DFT results

According to LAK, a neutral interstitial N atom (N_i) in Au2P3 (C2/m) (30-site supercell) has a calculated widest gap near the Fermi level of 0.237 eV and a calculated gap between filled and empty levels of 0.000 eV.
According to PBEsol0, S substituting for N in H4NF (P63mc) (1 in 6) has a calculated widest gap near the Fermi level of 5.768 eV and a calculated gap between filled and empty levels of 0.000 eV.
According to rSCAN, substitutional C on the P site (CP) (site 2 of 3) in Al2PAs (Pm) (8.33% C doping) has a calculated widest gap near the Fermi level of 1.558 eV and a calculated gap between filled and empty levels of 0.000 eV.
According to PBE0+D4, a neutral missing S atom (VS) (site 6 of 6) in Zn7HgS6Se2 (Cm) (32-site supercell) has a calculated widest gap near the Fermi level of 2.826 eV and a calculated gap between filled and empty levels of 2.826 eV.
At the HSE06 hybrid DFT level, the neutral Se self-interstitial (Se_i) in 2H-tungsten diselenide (P63/mmc) (+0.5% biaxial strain in the (0001) plane, 24-atom supercell) shows a calculated widest gap near the Fermi level of 0.551 eV and a calculated gap between filled and empty levels of 0.076 eV. In the lab, undoped WSe2 (2H, P63/mmc) shows a band gap of 1.2 eV (bulk, indirect).
At the HSE03 level, a free-standing 2D crystal of tellurium monoiodide shows a calculated widest gap near the Fermi level of 1.428 eV and a calculated gap between filled and empty levels of 1.428 eV.
According to r2SCAN+D3(BJ), Ga3In3Se2Te4 (Cm) has a calculated widest gap near the Fermi level of 0.956 eV and a calculated gap between filled and empty levels of 0.956 eV.
According to DFT (PBEsol), a neutral missing P atom (VP) (next to 1 Al and 3 In) in CuPt-ordered AlInP2 (R3m) (28-site supercell) has a calculated widest gap near the Fermi level of 1.352 eV and a calculated gap between filled and empty levels of 0.000 eV. As measured, Al0.5In0.5P (alloy, F-43m) has a smallest direct gap of 2.61 eV (film, 6e+17 carriers per cm³, p-type cladding layer in laser structure, photoreflectance).
At the PBE+D3(BJ) level, a neutral Cd antisite on the Al site (CdAl) in Al4CdZnO8 (F-43m) (28-site supercell) (remark: doubtful) shows a calculated widest gap near the Fermi level of 2.405 eV.
At the HSE06 hybrid DFT level, substitutional vanadium on the Hf site in TiHfS4 (Cmmm) (site fraction 1/4) (remark: doubtful: the k-points may have missed a band edge, or a crossing of bands) shows a calculated widest gap near the Fermi level of 0.605 eV and a calculated gap between filled and empty levels of 0.605 eV.
According to HSE06 hybrid DFT, a neutral missing Si atom (VSi) in beta-silicon nitride (28-site supercell) has a calculated widest gap near the Fermi level of 4.233 eV, a calculated gap between filled and empty levels of 0.000 eV, a net spin moment of the cell of 2.001 μB and a largest spin moment on one atom of 0.777 μB. In experiments on undoped Si3N4 (amorphous), the band gap is 5.0 eV (stoichiometric).
At the HSE06@PBE level, a neutral missing O atom (VO) (next to 1 Ge and 2 Si) in SnGeSi2O8 (Cmm2) (24-site supercell) shows a calculated widest gap near the Fermi level of 3.077 eV and a calculated gap between filled and empty levels of 3.077 eV.
At the HSE06@PBE level, the neutral Br self-interstitial (Br_i) in CaH12O6Br2 (P321) (42-site supercell) shows a calculated widest gap near the Fermi level of 3.246 eV, a calculated gap between filled and empty levels of 1.535 eV, a net spin moment of the cell of 1 μB and a largest spin moment on one atom of 0.349 μB.
At the HSE06@PBE level, HgCdS2 (P-4m2) shows a calculated widest gap near the Fermi level of 1.125 eV and a calculated gap between filled and empty levels of 1.125 eV.
According to DFT (PBE), Ga2CS (R3m) has a calculated widest gap near the Fermi level of 0.944 eV and a calculated gap between filled and empty levels of 0.944 eV.
According to DFT-LDA, substitutional P on the Se site (PSe) (site 2 of 7) in W4SSe7 (Pm) (site fraction 1/14) has a calculated widest gap near the Fermi level of 0.551 eV and a calculated gap between filled and empty levels of 0.000 eV.